Simulation summary

Q: What does GW (G₀W₀@HSE06) give for a neutral Mg-on-Ca antisite in Rb2CaMgSb2 (P-4m2) (24-atom cell)?
A: The calculated width of the largest electronic gap close to EF is 1.986 eV and the calculated gap between the highest occupied and lowest unoccupied levels is 1.986 eV.

Q: What does PBEsol give for a (001)-oriented monoclinic silver antimony disulfide surface (P2/c, no. 13) (16.2 Å thin film)?
A: The electron affinity is 4.45 eV.